Simulation summary

Within ωB97X-D3(BJ), the reactant-complex minimum on the gas-phase potential energy surface for the oxidative addition RhCl(PF₃)₂ + SiH₂Cl₂ → Rh(SiH₂Cl)Cl₂(PF₃)₂ (singlet spin state) is found to have a d(Si–Cl) for the bond broken by the reaction of 2.12 angstrom, a Mayer bond order (MBO) of the Si–Cl bond cleaved during the reaction of 0.91, a separation of the rhodium and silicon atoms between which the reaction forms a bond of 3.63 angstrom, a Mayer bond order of the new Rh–Si bond made by the reaction of 0.00, a separation of the rhodium and chlorine atoms between which the reaction forms a bond of 2.44 angstrom and a Mayer bond order of the new Rh–Cl bond made by the reaction of 0.41.

The ligand transfer F* + Al(CH3)3 → CH3* + AlF(CH3)2, which hands CH3 to a top Sn atom (originally bonded to 6 F) on SnF4(001) (1.65 nm² cell) was studied in r2SCAN+rVV10 (remark: this method missed its lab check on barriers; a higher saddle may lie on the way; a lower path may exist; its electronic state is in doubt), where its energy barrier from the adsorbed state equals 0.29 eV.

dissociative ionization of gas-phase HfF₄ by electron impact to give HfF₃⁺ + F + 2e⁻ was studied in CCSD(T)//ωB97X-D3(BJ) (remark: not checked against measurements), where its thermodynamic threshold energy at 0 K equals 14.98 eV.

Within ωB97M-V//ωB97X-D3(BJ), the gas-phase protolysis Ni(CH2CHCH2)Cp + N2H4 → Ni(NH2NH)Cp + CH3CHCH2 is found to have an Eckart transmission coefficient for the highest-energy transition state at 100 °C of 4.8, an Eckart transmission coefficient for the highest-energy transition state at 200 °C of 2.5, an Eckart transmission coefficient for the highest-energy transition state at 300 °C of 1.8 and an Eckart transmission coefficient for the highest-energy transition state at 400 °C of 1.6.

the gas-phase reaction TaHCl4 → TaHCl3 + Cl was studied in r2SCAN-D4//PBE0-D3(BJ), where its bond dissociation enthalpy (BDE) at 298 K equals 398.5 kJ mol⁻¹.

the gas-phase reaction Ta(nPr)F4 → TaHF4 + propene was studied in CCSD(T)//PBE0-D3(BJ) (remark: not checked against measurements; the saddle lies below the separated products), where its one-step activation enthalpy at 298 K equals 127.8 kJ mol⁻¹.

The etch step F2(g) → 2 F (together on a further Si), with the surface's Si-Si and Si-H parted (the first reaction of F2 near the Si-Si dimer bond of (*Si)2(*SiH)SiF) on Si(100)-(2×1), with one H on each dimer atom (1.18 nm² cell) was studied in rev-vdW-DF2//r2SCAN+rVV10 (remark: r2SCAN+rVV10 missed its lab check on barriers; another bond may react more easily; other bonds change too; the saddle may be that of another motion), where its activation barrier in the reverse direction equals 7.01 eV.

Within rev-vdW-DF2, MoO₂Cl₂ on the (110) surface of molybdenum precovered with 8.0 chlorine atoms per nm² (lateral cell area: 1.12 nm²) (remark: the layer rearranges into a higher form than its reference, and a lower one may exist) is found to have a nearest-neighbor distance from adsorbate Mo to surface Mo of 2.54 angstrom, a shortest Cl–Mo bond length between adsorbate and surface of 2.67 angstrom, a shortest O–Mo bond length between adsorbate and surface of 2.03 angstrom, a d_max(Mo-Cl) within the adsorbate of 2.51 angstrom and a d_max(Mo-O) within the adsorbate of 2.13 angstrom.

Within HSE06, O substituting for C next to a Si vacancy (O_C–V_Si) in 4H-SiC (P6₃mc) (minimum-energy configuration at every charge state) (remark: not checked against measurements) is found to have a thermodynamic transition level ε(0/-1) relative to the valence band maximum at a hydrostatic volumetric strain of -1.5% of 2.012 eV, a thermodynamic transition level ε(0/-1) relative to the valence band maximum at a hydrostatic volumetric strain of +1.5% of 1.981 eV, a (0/-1) charge transition level above the VBM at -2% biaxial strain in the (001) plane of 1.879 eV, a (0/-1) charge transition level above the VBM at +2% biaxial strain in the (001) plane of 1.904 eV, a thermodynamic transition level (0/-1) relative to the valence band maximum, uniaxial stress along [100] giving -1% strain, energetically preferred orientation of 1.924 eV and a thermodynamic transition level (0/-1) relative to the valence band maximum, uniaxial stress along [100] giving +1% strain, energetically preferred orientation of 1.959 eV.

Within PBE0-D3(BJ), the gas-phase reaction WO3 → WO2 + O (remark: not checked against measurements) is found to have a bond dissociation enthalpy (BDE) at 298 K of 583.5 kJ mol⁻¹ and a reaction entropy ΔS_r (298 K, 1 bar) of 145 J/(mol K).

Within LC-ωPBE-D3(BJ)/SMD//B3LYP-D4, the aqueous cleavage of the Si-O bond of SiF3-OGe(OH)3 (a cluster model of SiGe's oxide) by HF2⁻ (3 further explicit waters, etchant at 1 mol/L, a second alternative to the lowest path found, associative path) (remark: this method missed its lab check; rough, as a constrained structure stands in for a saddle) is found to have a ΔG‡(25 °C, largest rise from reactants or any earlier minimum) of 31.0 kJ mol⁻¹.

gaseous Ru(PF3)2 (name: bis(trifluorophosphine)ruthenium) was studied in r2SCAN-D4//ωB97X-D3(BJ) (remark: not checked against measurements; a ground state's spin is unsure), where its ionization energy without geometry relaxation equals 7.74 eV, its adiabatic ionization energy equals 7.17 eV, its electron affinity (vertical) equals 1.48 eV and its electron affinity E(optimized neutral) − E(optimized anion) equals 1.96 eV.

Within r2SCAN ΔSCF, C substituting for Si next to a N vacancy (C_Si–V_N) in beta-Si₃N₄ (charge -1, on the N site with 3 Si at 1.73 to 1.74 Å, atom: Si with 3 N at 1.78 to 1.79 Å and 1 Si at 2.48 Å, 1.5 Å from the defect) (remark: such values missed their lab check; the frozen core may make Si's shifts 10 to 20% too large) is found to have a Si 2p XPS chemical shift relative to the defect-free host of -1.12 eV, an initial-state term of ΔE_B(Si 2p) (defective minus perfect crystal) of -0.60 eV and a final-state contribution to the Si 2p core-level shift relative to the perfect crystal of -0.52 eV.

MoO2Cl2 adsorbed on a full inhibitor layer of pivalic acid (bound by tBuCOOH + OH* → C5H9O2* + H2O; 3.6 per nm²) on OH-terminated amorphous Al₂O₃ (7.2 OH nm⁻²) (slab cell with a surface area of 1.11 nm²) was studied in HSE06-D3(BJ)//r2SCAN+rVV10 (remark: not checked against measurements; one patch of a glass that a learned potential made; the slab has a lower form), where its molecular adsorption energy (negative if bound) equals -0.39 eV.

Within ωB97M-V//ωB97X-D3(BJ), gaseous HI (name: hydrogen iodide) is found to have an I 5p character of the excess-electron orbital in the fragmented anion of 60 %, a H 1s character of the excess-electron orbital in the fragmented anion of 34 %, a proportion of the fragmented anion's extra-electron orbital not accounted for by shells occupied in the isolated atoms of 5 % and a ⟨r²⟩^(1/2) of the extra electron's orbital in the dissociated anion of 2.0 angstrom.

a silicon dangling bond with back bonds to two oxygen atoms and one silicon atom near the interface of SiO₂ with Si₀.₇₅Ge₀.₂₅(110) strained to match the silicon lattice (1.4 Å into the amorphous SiO2 from interface 1, total charge +1, reaction: Si-H → bare Si + H in a nearby bond) was studied in r2SCAN + harmonic transition-state theory (remark: one path at one site in one model; only H's modes are counted; no tunnelling; the same calculation in HSE06 missed its lab check), where its H/D KIE for the reverse step at 125 °C equals 2.1 and its H/D KIE for the reverse step at 400 °C equals 1.7.

A Zn atom (bonded to 4 O; 3.69 Å from the defect) at an O vacancy (charge +2; the missing O was bonded to 1 In, 2 Ga and 1 Zn; nearest metals Ga at 1.9 Å, Ga at 2.0 Å, Zn at 2.1 Å, In at 2.5 Å and Zn at 3.7 Å) in low-density amorphous structure of InGaZnO₄ at 5.24 grams per cubic centimetre was studied in HSE06 on r2SCAN geometries (remark: such values missed their lab check; a learned potential made the glass; includes a lasting rearrangement of the glass), where its ⁶⁷Zn NMR quadrupolar coupling parameter C_Q equals 28.2 MHz.

Within r2SCAN, a Zn atom (with a share of the trapped electrons; neighbours O at 1.95, 1.98 and 2.37 Å; nearest metal Zn at 2.41 Å; 2.38 Å from the defect) at interstitial H (charge -1; as a hydroxyl; nearest metals Zn at 2.4 Å, Zn at 2.4 Å, Zn at 2.6 Å, Zn at 2.6 Å and Zn at 2.7 Å) in gallium zinc oxide (amorphous, 1 Ga per 5 Zn) (remark: not checked against measurements; a learned potential made the glass; metals trap two of the electrons, and in HSE06 such forms are almost never as stable as charge +1; includes a lasting rearrangement of the glass; without the cell's charged background, about 0.2 eV higher per unit of positive charge; with the core hole its sign may differ) is found to have an initial-state contribution to the Zn 1s binding energy shift from the average over Zn atoms in the defect-free film of 0.58 eV and a change in the atom's initial-state Zn 1s binding energy on introducing the defect of 1.07 eV.

SiH₃Br* → SiH₂Br* + H* on Si-terminated TiSi(210) (b < c < a) was studied in RPBE//rev-vdW-DF2 (remark: not checked against measurements), where its ΔE_r (each adsorbed species calculated separately) equals 0.05 eV.

fluorine substituting for oxygen in amorphous indium gallium zinc oxide (In:Ga:Zn = 1:3:6) (O site with Ga–O = 1.83 Å and Zn–O = 1.94, 1.94, 2.40 Å before defect formation) was studied in r2SCAN (remark: a learned potential made the glass; not checked against measurements; one site in one model), where its ΔE for filling V_O with ½F₂ (q = 0 → +1, E_F = E_CBM, negative if favorable) equals -4.39 eV and its ΔE for filling V_O with ½F₂ (q = +2 → +1, E_F = E_CBM, negative if favorable) equals -4.48 eV.

Within optB88-vdW on rev-vdW-DF2 geometries, an ordered monolayer of the thiol C12H26S (R-SH → RS* + H*, R = dodecyl, H* on a surface anion) on pristine AlN(101̄0) (Γ = 2.59 molecules nm⁻², 2/cell) (remark: not checked against measurements) is found to have a SAM formation energy per molecule vs the unfunctionalized surface and gas-phase precursor (negative if exothermic) of -4.35 eV.

An O atom (bonded to 2 In and 2 Zn; 2.90 Å from the defect) at an O vacancy (charge 0; the missing O was bonded to 1 In, 1 Ga and 2 Zn; nearest metals Ga at 1.7 Å, Zn at 1.7 Å, In at 1.8 Å, Zn at 2.3 Å and In at 3.4 Å) in amorphous oxide with a metal composition of In:Ga:Zn = 1:1:2 was studied in r2SCAN (remark: such values missed their lab check; a learned potential made the glass), where its ¹⁷O C_Q equals -2.37 MHz and its electric-field-gradient (EFG) asymmetry η equals 0.87.

Within HSE06 on r2SCAN geometries, an O atom (neighbours Ga at 1.83 Å (which has 4 O), Ga at 1.87 Å (3 O), Zn at 2.04 Å (4 O); 3.02 Å from the defect) at an O vacancy (charge +1; the missing O was bonded to 3 Ga; nearest metals Ga at 1.9 Å, Ga at 2.3 Å, Zn at 2.8 Å, Ga at 3.0 Å and Zn at 3.4 Å) in amorphous Ga-Zn oxide (Ga:Zn = 1:1) (remark: not checked against measurements; a learned potential made the glass; this form is never the stable one in HSE06) is found to have a ¹⁷O isotropic hyperfine coupling constant of -85.0 MHz, an oxygen-17 principal hyperfine parameter A of smallest magnitude of -75.0 MHz, a ¹⁷O hyperfine coupling A_yy (intermediate-magnitude principal value) of -75.0 MHz and a largest-magnitude principal component of the oxygen-17 hyperfine interaction of -106 MHz.

Within HSE06 on r2SCAN geometries, an O atom (neighbours Ga at 1.87 Å (which has 4 O), Ga at 1.88 Å (4 O), In at 2.15 Å (5 O); 1.97 Å from the defect) at an O vacancy (charge 0; the missing O was bonded to 3 In and 1 Ga; nearest metals In at 1.7 Å, In at 2.0 Å, Ga at 2.2 Å, In at 2.7 Å and Ga at 3.3 Å) in indium gallium oxide (amorphous, 2 In per 1 Ga) (remark: such values missed their lab check; a learned potential made the glass; includes a lasting rearrangement of the glass) is found to have a ¹⁷O C_Q of 5.54 MHz and an electric-field-gradient (EFG) asymmetry η of 0.25.

GaN (wurtzite) (stress-free, uniform polarization reversal through the layered hexagonal structure) was studied in r2SCAN+rVV10, where its cell volume per cation at the saddle point equals 22.22 Å³, its c/a at the transition state equals 1.428 and its calculated energy gap (at the transition state) equals 1.9 eV.

Within rev-vdW-DF2, a (110)-oriented Mo₅Si₃ surface (I4/mcm) (outer planes as cut: Mo2/Si/Mo2/Mo2Si2 at depths of 0.0/0.1/1.0/2.4 Å, axes: 9.7 × 9.7 × 4.9 Å) (remark: not checked against measurements) is found to have an E_vac − E_F of 4.7 eV.

interstitial sulfur just below the silicon-terminated (111) surface of C54-phase TiSi₂ (axes a < b < c, 1.5 S atoms/nm², most stable site up to 2.15 Å deep) was studied in rev-vdW-DF2 (remark: this method missed its lab check on pure metals; the clean surface is partly reconstructed; a host atom moved far off its site; metastable, as a structure with a displaced host atom lies lower), where its sulfur absorption energy from H₂S gas with release of H₂ gas (positive = endothermic) equals 1.64 eV and its energy relative to adsorbed S equals 3.05 eV.

W substituting for Si (W_Si) in NiSi₂ (Fm3̄m) was studied in RPBE (remark: not checked against measurements; the real crystal may never be dilute in its defects), where its E_f − E_f,min for W sites, Ni-rich limit bounded by zero native defect formation energy equals 0.62 eV, its E_f − E_f,min for W sites, Si-rich limit bounded by zero native defect formation energy equals 2.27 eV and its formation energy above that of the most favorable W site, for chemical potentials at the middle of their allowed range equals 1.29 eV.

Within ωB97M-V//ωB97X-D3(BJ), gaseous BMe2(OH2) (name: aquadimethylboron) is found to have a B 2p character of the excess-electron orbital in the fragmented anion of 42 %, a B 2s character of the excess-electron orbital in the fragmented anion of 20 %, a H 1s character of the excess-electron orbital in the fragmented anion of 15 %, an O 2p character of the excess-electron orbital in the fragmented anion of 6 %, a proportion of the fragmented anion's extra-electron orbital not accounted for by shells occupied in the isolated atoms of 11 % and a ⟨r²⟩^(1/2) of the extra electron's orbital in the dissociated anion of 2.0 angstrom.

Within r2SCAN-D4//ωB97X-D3(BJ), the gas-phase dissociative ionization e⁻ + GeFBr → GeF + Br⁺ + 2 e⁻ (remark: not checked against measurements) is found to have a thermodynamic threshold energy at 0 K of 15.52 eV.

Within ωB97M-V//ωB97X-D3(BJ), the gas-phase ion-pair formation e⁻ + GaMe3(AsH3) → GaMe2(AsH3)⁺ + CH3⁻ + e⁻ (remark: not checked against measurements) is found to have a thermodynamic threshold energy at 0 K of 8.46 eV.

A Zn atom (bonded to 4 O; 3.64 Å from the defect) at an O vacancy (charge +2; the missing O was bonded to 4 Zn; nearest metals Zn at 2.0 Å, Zn at 2.4 Å, Zn at 2.4 Å, Zn at 2.5 Å and Zn at 3.2 Å) in amorphous In-Zn oxide (In:Zn = 1:5) was studied in HSE06 on r2SCAN geometries (remark: such values missed their lab check; a learned potential made the glass; includes a lasting rearrangement of the glass), where its ⁶⁷Zn NMR quadrupolar coupling parameter C_Q equals 23.2 MHz.